Cu5Si [P-62m], neutral Si vacancy, 36-atom cell, Si-rich
functional: PET-MAD-S 1.6 (machine-learned potential)
formation energy: 1.79 eV

Ba₂CdSb₂ [Cmc2₁], neutral interstitial Ba, 30-atom cell, from the pure elements
functional: r²SCAN+rVV10
formation energy: 1.01 eV

HfTi2AlN [Cmcm], neutral B interstitial, 30-atom cell, from the pure elements
functional: DFT-PBEsol
formation energy: 0.74 eV

Ga₆PAs₄Sb [Cm], neutral antisite As on the Ga sublattice (site 6 of 6), 36-atom cell, from the pure elements
functional: r²SCAN+rVV10
formation energy: 2.24 eV

Y₃NiSn₅ [P31m], neutral Sn vacancy (10-fold site), 27-atom cell, from the pure elements
functional: DFT (LDA)
remark: doubtful: it includes the strain energy of another functional's geometry
formation energy: 1.22 eV

La₂PdCu₃Ge₄ [P4̄m2], neutral antisite Cu on the La sublattice, 30-atom cell, from the pure elements
functional: SOGGA
remark: doubtful: it includes the strain energy of another functional's geometry
formation energy: 4.95 eV

Nb₃V₈Al [P3m1], neutral antisite Al on the Nb sublattice (next to 1 Al, 3 Nb and 12 V), 36-atom cell, from the pure elements
functional: DFT-PBEsol
formation energy: 0.40 eV

Ba₃CaGa₃ [P6₃/mmc], neutral Ca vacancy, 42-atom cell, from the pure elements
functional: DFT (r2SCAN)
formation energy: 0.24 eV

Mg2CdHg4Te7 [R3m], neutral Mg vacancy (site 2 of 2), 42-atom cell, from the pure elements
functional: DFT (r2SCAN)
formation energy: 3.71 eV

Cd₃Hg₃SeTe₅ [P3m1], neutral interstitial Hg, 36-atom cell, from the pure elements
functional: DFT (r2SCAN)
formation energy: 0.89 eV

In4Ga2PAs5 [Pmm2], neutral In vacancy (site 3 of 4), 24-atom cell, from the pure elements
functional: OFR2
remark: doubtful: it includes the strain energy of another functional's geometry
formation energy: 3.73 eV

Mn₂FeWO₆ [R3], neutral Cu interstitial, 40-atom cell, from the pure elements
functional: DFT (r2SCAN)
remark: doubtful: the reference from which the result counts may be unsound
formation energy: 3.09 eV

Ta₅NbN₃ [R3], neutral Nb vacancy, 36-atom cell, from the pure elements
functional: SCAN+rVV10
remark: doubtful: it includes the strain energy of another functional's geometry
formation energy: 2.30 eV

NaBaGaF₆ [P312], neutral O interstitial, 27-atom cell, from the pure elements
functional: SevenNet-0 (machine-learned potential)
formation energy: 2.33 eV

ScZrTiAl [P4/nmm], neutral antisite Zr on the Ti sublattice, 32-atom cell, from the pure elements
functional: PET-OMat-S (machine-learned potential)
formation energy: -0.06 eV

ordered Sn₀.₄Ge₀.₆ [I4₁], neutral antisite Sn on the Ge sublattice (next to 3 Ge and 1 Sn), 30-atom cell, Sn-rich
functional: DFT-PBEsol
formation energy: 0.11 eV

Hf₆RuAl₂ [P6̄2m], neutral Al vacancy, 27-atom cell, from the pure elements
functional: PET-OMAD-S (machine-learned potential)
formation energy: 2.78 eV

Sr₂HgGe [Fm3̄m], neutral Ar interstitial, 32-atom cell, from the pure elements
functional: vdW-DF3-opt2
remark: doubtful: it includes the strain energy of another functional's geometry
formation energy: 3.50 eV

PtNi₆Ge [P6̄m2], neutral H interstitial, 24-atom cell, from the pure elements
functional: MACE-MPA-0 (machine-learned potential)
formation energy: -0.16 eV

Ta₂MoSe₄Te₂ [P3m1], neutral Ta vacancy (site 1 of 2), 36-atom cell, from the pure elements
functional: rev-vdW-DF2
remark: doubtful: it includes the strain energy of another functional's geometry
formation energy: 3.81 eV

Ta₂CoAl₃ [R3̄m], neutral Ta vacancy, 24-atom cell, from the pure elements
functional: N12
formation energy: 4.14 eV

YHf₂N₃ [Immm], neutral antisite Hf on the Y sublattice, 30-atom cell, from the pure elements
functional: hybrid DFT (HSE06)
remark: doubtful: it includes the strain energy of another functional's geometry
formation energy: 0.36 eV

Hf₃Ir₂Au₃ [P6̄2m], neutral antisite Hf on the Ir sublattice, 24-atom cell, from the pure elements
functional: SevenNet-l3i5 (machine-learned potential)
formation energy: 2.30 eV

Ga₃SiCN₃ [Pm], neutral antisite N on the Ga sublattice (site 1 of 3), 32-atom cell, from the pure elements
functional: DFT-PBEsol
formation energy: 6.33 eV